{"compound": "α-cristobalite SiO2(101) with 4.9 single silanols per nm²", "system": "reaction O-Ni(C5H5)* + HCOOH → O-Ni(O2CH)* + CpH (co-reactant's ligand exchange; following O-H* + NiCp2 → O-Ni(C5H5)* + CpH; the grafted Ni is bonded to one O of the surface), 1.63 nm² cell", "method": "transition-state theory on rev-vdW-DF2//r2SCAN+rVV10", "remark": "r2SCAN+rVV10 missed its lab check on barriers; a barrierless path may exist; a higher saddle may lie on the way; a spin crossing wasn't calculated; the products lie above the transition state", "log10 k_ads→TS (k in s⁻¹) at 300 °C": 7.8, "log10 k_ads→TS (k in s⁻¹) at 400 °C": 8.4}